{"formula": "hydroxylated rutile SnO2(110), 4.7 OH_t and 4.7 OH_b per nm²", "case": "surface Sn atom (bonded to 5 O, and to N of the adsorbate; 1.9 Å below the adsorbate-free surface's top heavy atom) beside the adsorbed product of the step OH* + N2H4 → NHNH2* + H2O, coverage 0.78 per nm²", "xc": "r2SCAN on r2SCAN+rVV10 geometries", "remark": "the product may have lower forms", "Sn Bader charge (ground state) [e]": 2.48, "Bader charge on core-ionised Sn, counting the hole's positive charge [e]": 2.78}
{"formula": "wurtzite GaN", "case": "(Sn_{Ga} + Al_{Ga}) complex, charge +1, atom: Sn with 4 N at 2.04 to 2.05 Å, part of the defect", "xc": "r²SCAN", "net Bader charge on Sn in the ground state [e]": 2.00}
{"formula": "AuAl2", "sg": "Fm-3m", "case": "Sn migration by the vacancy mechanism, on Al's site, paired with a vacancy of Al", "xc": "r²SCAN", "Bader charge of Sn in the lowest-energy configuration [e]": 0.45, "Sn magnetic moment in the lowest-energy configuration [μ_B]": 0, "defect relaxation volume in the ground state [Å³]": 5.5, "shortest Sn–Au interatomic distance in the most stable configuration [angstrom]": 2.69, "shortest Sn–Al interatomic distance in the most stable configuration [angstrom]": 3.06}
{"formula": "zinc blende InP", "case": "(Sn_{In} + O_{P}) complex, charge 0, atom: Sn with 3 P at 2.61 Å and 1 O at 3.09 Å, part of the defect", "xc": "r²SCAN", "net Bader charge on Sn in the ground state [e]": 0.69}
{"formula": "additional tin atom in the amorphous Ni50Zr50 matrix", "case": "relaxed from the largest voids, mean over sites", "xc": "r²SCAN", "remark": "a learned potential made the glass", "Bader charge of Sn at rest [e]": -0.69, "volume assigned to tin at rest by Bader partitioning of the charge density [Å³]": 23.2, "local moment on the Sn atom at its resting site [μ_B]": 0, "relaxed NN distance around Sn [angstrom]": 2.58}